{"compound": "In3Ga2AlP6", "space_group": "P1", "system": "Sn on the In site (SnIn) (site 1 of 2), on 1 of 9 sublattice sites", "method": "PBE", "remark": "doubtful: it includes the strain energy of another functional's geometry", "substitution energy [eV]": 1.26}
{"compound": "aluminum antimonide", "space_group": "P3m1", "system": "Ti on the Al site (TiAl), on 1 of 18 sublattice sites", "method": "PBEsol", "net spin moment of the cell [μB]": 0.998, "largest spin moment on one atom [μB]": 0.807}
{"compound": "PdNiSi2", "space_group": "P2_1", "system": "(100) slab, film thickness 4.5 Å", "method": "PBEsol", "work function [eV]": 4.89}
{"compound": "LiTi3S6", "space_group": "P-3m1", "system": "Hf on the Ti site (HfTi) (site 2 of 2), on 1 of 9 sublattice sites", "method": "PET-OMat-S (machine-learned potential)", "remark": "doubtful: it includes the strain energy of another functional's geometry", "substitution energy [eV]": -0.76}
{"compound": "ordered ZnTe0.25S0.75", "space_group": "P-43m", "method": "PBEsol", "highest zone-centre vibration of the computed cell [cm⁻¹]": 307.3, "energy of mixing from ZnTe and ZnS in the F-43m structure [meV/atom]": 51.96}
{"compound": "YSc7N8", "space_group": "P2/m", "system": "C on the N site (CN) (site 2 of 4), on 1 of 16 sublattice sites", "method": "PBEsol", "lattice constant a [Å]": 5.557, "lattice constant b [Å]": 3.205, "lattice constant c [Å]": 10.64, "mean distance from the doped site to its 6 nearest neighbours [Å]": 2.270, "change in volume per atom [%]": 0.778}
{"compound": "zirconium diselenide", "space_group": "P2_1/c", "system": "(100) slab, film thickness 6.4 Å", "method": "PBEsol", "surface energy [J/m2]": 0.14}
{"compound": "titanium dioxide-II", "space_group": "Pbcn", "system": "(100) slab, film thickness 6.9 Å", "measured": "TiO2 (rutile, P42/mnm): mean surface energy = 2.2 J/m² (calorimetry)", "method": "PET-OMat-S+D3(BJ) (machine-learned potential)", "surface energy [J/m2]": 1.53}
{"compound": "Mg2BeB2O6", "space_group": "Pnn2", "method": "PBEsol", "remark": "doubtful", "hole mass (harmonic mean over directions) [m_e]": 2.422}
{"compound": "ordered Zn0.25Cd0.75P2", "space_group": "C222", "method": "PBE+D3", "mean electron mass [m_e]": 0.28}
{"compound": "TiVSi4", "space_group": "F222", "system": "(110) slab, film thickness 8.1 Å", "method": "PBEsol", "surface energy [J/m2]": 2.64}
{"compound": "NbAlN2", "space_group": "P-3m1", "system": "(0001) biaxial strain ε∥ = +2.4%, ordered-cell indexing", "method": "PBE", "lattice constant a [Å]": 2.977, "lattice constant c [Å]": 5.315}
{"compound": "Zr2N2ClBr", "space_group": "R3m", "method": "SevenNet-l3i5+D3(BJ) (machine-learned potential)", "lowest optical phonon at the zone centre (negative if imaginary) [cm⁻¹]": 86.29}
{"compound": "LaSi2NbO8", "space_group": "I-4m2", "system": "(100) slab, film thickness 3.4 Å", "method": "r²SCAN", "calculated smallest direct gap [eV]": 1.627}
{"compound": "AlZr", "space_group": "P-6m2", "system": "(11-20) slab, film thickness 9.2 Å", "method": "PBE", "density of states within about 0.2 eV of the Fermi level [states/eV per atom]": 0.801}
{"compound": "AuCuSn2", "space_group": "P3m1", "system": "Zn on the Cu site (ZnCu) (site 3 of 3), on 1 of 9 sublattice sites", "method": "WC", "remark": "doubtful", "density of states within about 0.4 eV of the Fermi level [states/eV per atom]": 0.316}
{"compound": "WTaS3Se", "space_group": "P3m1", "system": "neutral Cu in an interstitial position (Cu_i), 36-atom supercell", "method": "LDA", "density of states within about 0.4 eV of the Fermi level [states/eV per atom]": 0.438}
{"compound": "CsCl-type ruthenium monosilicide", "space_group": "Pm-3m", "system": "(110) slab, film thickness 10.2 Å", "method": "PBE", "work function [eV]": 4.95}
{"compound": "LiMgVO4", "space_group": "Cmcm", "system": "Cd on the Li site (Cd_Li), on 1 of 4 sublattice sites", "method": "PBE", "net spin moment of the cell [μB]": 1, "largest spin moment on one atom [μB]": 0.609}
{"compound": "L10 PdAu", "space_group": "P4/mmm", "method": "LDA", "remark": "doubtful: it includes the strain energy of another functional's geometry", "energy of mixing from Pd and Au in the Fm-3m structure [meV/atom]": -53.10}
{"compound": "SrGaAl2Si", "space_group": "P-3m1", "system": "(11-20) slab, film thickness 4.2 Å", "method": "r²SCAN", "remark": "doubtful: it includes the strain energy of another functional's geometry", "surface energy [J/m2]": 0.86}
{"compound": "CoNiSi2", "space_group": "Pmm2", "system": "(110) slab, film thickness 6.6 Å", "method": "PBE", "mean distance to the nearest neighbour [Å]": 2.312, "distance between the film's outermost nuclei [Å]": 4.439, "shortest distance between two atoms [Å]": 2.233}
{"compound": "c-boron nitride", "system": "(110) slab, film thickness 7.7 Å", "method": "revTPSS", "surface energy [J/m2]": 2.89}
{"compound": "AlWCN", "space_group": "P3m1", "method": "PET-OMat-S (machine-learned potential)", "volume [Å³/atom]": 11.9}